Si DB (N_3 back-bonds) with added F, Si3N4 on polar Al0.25Ga0.75N, near-interface, 1.0 Å deep in a-Si3N4 on N-face Al0.25Ga0.75N (000-1), interface 2 / HSE06 (remark: one site in one model; shallow levels aren't counted; a lower structure may be missing; the carrier is trapped on other atoms nearby) / most stable defect charge state with the Fermi energy at the valence-band maximum of Al0.25Ga0.75N: 2 e / lowest-energy charge state with the Fermi level at the Al0.25Ga0.75N CBM: 0.00 e
an Al vacancy near the interface of SiO2 on the polar faces of Al0.25Ga0.75N, 5.8 Å into the Al0.25Ga0.75N from interface 1, the metal face, (0001), of Al0.25Ga0.75N against SiO2, at a site bonded to 4 N / r²SCAN (remark: one site in one model; shallow levels aren't counted; the defect moves or rebonds away from this site) / most stable defect charge state with the Fermi energy at the valence-band maximum of Al0.25Ga0.75N: 3 e / lowest-energy charge state with the Fermi level at the Al0.25Ga0.75N CBM: -3 e
N on O's site near the interface of Al2O3 on Al0.25Ga0.75N(0001), 1.7 Å into the amorphous Al2O3 from interface 2, the N face, (000-1), of Al0.25Ga0.75N against Al2O3, at a site bonded to 3 Al / HSE06 (remark: one site in one model; shallow levels aren't counted; includes a wider rearrangement of the stack; the defect moves or rebonds away from this site) / most stable defect charge state with the Fermi energy at the valence-band maximum of Al0.25Ga0.75N: 2 e / lowest-energy charge state with the Fermi level at the Al0.25Ga0.75N CBM: -1 e